Calculated properties

## isolated neutral Ti–Pd atom pair, lowest electronic state found, relative to the separate atoms
scalar-relativistic MP2 results
remark: not checked against measurements; far from CCSD(T), as second order isn't enough
energy relative to the separated atoms at R = 1.4 Å: 12.32 eV

## isolated neutral Be–O atom pair, lowest electronic state found, relative to the separate atoms
scalar-relativistic ωB97M-V results
remark: not checked against measurements
energy relative to the separated atoms at R = 0.25 Å: 515.3 eV
energy relative to the separated atoms at R = 0.3 Å: 341.5 eV
energy relative to the separated atoms at R = 0.35 Å: 236.9 eV
energy relative to the separated atoms at R = 0.4 Å: 171.4 eV
energy relative to the separated atoms at R = 0.45 Å: 128.9 eV
energy relative to the separated atoms at R = 0.5 Å: 100.2 eV

## isolated neutral As–Rh atom pair, lowest electronic state found, relative to the separate atoms
scalar-relativistic CCSD(T) results
remark: not checked against measurements
energy relative to the separated atoms at R = 1 Å: 165.6 eV
energy relative to the separated atoms at R = 1.1 Å: 102.3 eV
energy relative to the separated atoms at R = 1.2 Å: 62.16 eV
energy relative to the separated atoms at R = 1.3 Å: 36.94 eV
energy relative to the separated atoms at R = 1.4 Å: 21.19 eV
energy relative to the separated atoms at R = 1.5 Å: 11.33 eV

## an isolated pair of neutral Se and Mo atoms, lowest electronic state found, relative to the separate atoms
scalar-relativistic LDA results
remark: not checked against measurements
energy relative to the separated atoms at R = 0.7 Å: 664.9 eV
energy relative to the separated atoms at R = 0.8 Å: 408.3 eV
energy relative to the separated atoms at R = 0.9 Å: 259.3 eV
energy relative to the separated atoms at R = 1 Å: 166.1 eV
energy relative to the separated atoms at R = 1.1 Å: 106.3 eV
energy relative to the separated atoms at R = 1.2 Å: 67.97 eV

## isolated neutral He–Si atom pair, lowest electronic state found, relative to the separate atoms
scalar-relativistic Hartree-Fock results
remark: not checked against measurements
energy relative to the separated atoms at R = 0.6 Å: 67.21 eV
energy relative to the separated atoms at R = 0.7 Å: 39.95 eV
energy relative to the separated atoms at R = 0.8 Å: 23.96 eV
energy relative to the separated atoms at R = 0.9 Å: 14.56 eV
energy relative to the separated atoms at R = 1 Å: 9.016 eV
energy relative to the separated atoms at R = 1.1 Å: 5.733 eV

## isolated neutral Nb–Rh atom pair, lowest electronic state found, relative to the separate atoms
scalar-relativistic ωB97M-V results
remark: not checked against measurements
energy relative to the separated atoms at R = 0.3 Å: 10900.2 eV
energy relative to the separated atoms at R = 0.35 Å: 7455.0 eV
energy relative to the separated atoms at R = 0.4 Å: 5229.6 eV
energy relative to the separated atoms at R = 0.45 Å: 3674.6 eV
energy relative to the separated atoms at R = 0.5 Å: 2665.2 eV
energy relative to the separated atoms at R = 0.6 Å: 1512.3 eV

## isolated neutral Nb–Hg atom pair, lowest electronic state found, relative to the separate atoms
scalar-relativistic Hartree-Fock results
remark: not checked against measurements
energy relative to the separated atoms at R = 0.8 Å: 721.0 eV
energy relative to the separated atoms at R = 0.9 Å: 438.0 eV
energy relative to the separated atoms at R = 1 Å: 273.2 eV
energy relative to the separated atoms at R = 1.1 Å: 175.1 eV
energy relative to the separated atoms at R = 1.2 Å: 114.9 eV
energy relative to the separated atoms at R = 1.3 Å: 77.03 eV

## isolated neutral Xe–Os atom pair, lowest electronic state found, relative to the separate atoms
scalar-relativistic r²SCAN results
remark: not checked against measurements
energy relative to the separated atoms at R = 0.9 Å: 515.6 eV
energy relative to the separated atoms at R = 1 Å: 328.6 eV
energy relative to the separated atoms at R = 1.1 Å: 212.6 eV

## isolated neutral Mg–Rb atom pair, lowest electronic state found, relative to the separate atoms
scalar-relativistic LDA results
remark: not checked against measurements
energy relative to the separated atoms at R = 1.8 Å: 7.118 eV
energy relative to the separated atoms at R = 2 Å: 4.353 eV
energy relative to the separated atoms at R = 2.2 Å: 2.798 eV
energy relative to the separated atoms at R = 2.4 Å: 1.772 eV
energy relative to the separated atoms at R = 2.6 Å: 1.032 eV
energy relative to the separated atoms at R = 2.8 Å: 0.529 eV

## an isolated pair of neutral Mo and Hf atoms, lowest electronic state found, relative to the separate atoms
scalar-relativistic Hartree-Fock results
remark: not checked against measurements
energy relative to the separated atoms at R = 0.8 Å: 598.9 eV
energy relative to the separated atoms at R = 0.9 Å: 357.4 eV
energy relative to the separated atoms at R = 1 Å: 216.0 eV

## isolated neutral Se–Sn atom pair, lowest electronic state found, relative to the separate atoms
scalar-relativistic MP2 results
remark: not checked against measurements
energy relative to the separated atoms at R = 0.35 Å: 6899.4 eV
energy relative to the separated atoms at R = 0.4 Å: 4886.9 eV
energy relative to the separated atoms at R = 0.8 Å: 512.2 eV
energy relative to the separated atoms at R = 0.9 Å: 311.1 eV
energy relative to the separated atoms at R = 1 Å: 191.6 eV
energy relative to the separated atoms at R = 1.1 Å: 120.7 eV

## an isolated pair of neutral Ti and Kr atoms, lowest electronic state found, relative to the separate atoms
scalar-relativistic LDA results
remark: not checked against measurements
energy relative to the separated atoms at R = 1.2 Å: 56.36 eV
energy relative to the separated atoms at R = 1.3 Å: 37.95 eV
energy relative to the separated atoms at R = 1.4 Å: 25.69 eV
energy relative to the separated atoms at R = 1.5 Å: 17.32 eV
energy relative to the separated atoms at R = 1.6 Å: 11.54 eV
energy relative to the separated atoms at R = 1.8 Å: 4.923 eV

## isolated neutral Rb–Ba atom pair, lowest electronic state found, relative to the separate atoms
scalar-relativistic CCSD(T) results
remark: not checked against measurements
energy relative to the separated atoms at R = 1 Å: 275.0 eV
energy relative to the separated atoms at R = 1.1 Å: 193.2 eV
energy relative to the separated atoms at R = 1.2 Å: 137.9 eV
energy relative to the separated atoms at R = 1.3 Å: 98.92 eV
energy relative to the separated atoms at R = 1.4 Å: 71.61 eV
energy relative to the separated atoms at R = 1.5 Å: 52.24 eV

## an isolated pair of neutral Ar and Tl atoms, lowest electronic state found, relative to the separate atoms
scalar-relativistic ωB97M-V results
remark: not checked against measurements; lacks spin-orbit coupling, which matters here
energy relative to the separated atoms at R = 1 Å: 173.0 eV
energy relative to the separated atoms at R = 1.1 Å: 116.1 eV
energy relative to the separated atoms at R = 1.2 Å: 79.41 eV
energy relative to the separated atoms at R = 1.3 Å: 54.88 eV
energy relative to the separated atoms at R = 1.4 Å: 38.19 eV
energy relative to the separated atoms at R = 1.5 Å: 26.72 eV

## isolated neutral F–Zn atom pair, lowest electronic state found, relative to the separate atoms
scalar-relativistic r²SCAN results
remark: not checked against measurements
energy relative to the separated atoms at R = 1 Å: 34.88 eV
energy relative to the separated atoms at R = 1.1 Å: 18.61 eV
energy relative to the separated atoms at R = 1.2 Å: 8.851 eV
energy relative to the separated atoms at R = 1.3 Å: 3.129 eV
energy relative to the separated atoms at R = 1.4 Å: -0.130 eV
energy relative to the separated atoms at R = 1.5 Å: -1.903 eV

## an isolated pair of neutral Zn and In atoms, lowest electronic state found, relative to the separate atoms
scalar-relativistic CCSD(T) results
remark: not checked against measurements
energy relative to the separated atoms at R = 0.8 Å: 420.7 eV
energy relative to the separated atoms at R = 0.9 Å: 267.2 eV
energy relative to the separated atoms at R = 1 Å: 169.8 eV
energy relative to the separated atoms at R = 1.1 Å: 106.1 eV
energy relative to the separated atoms at R = 1.2 Å: 67.00 eV
energy relative to the separated atoms at R = 1.3 Å: 43.02 eV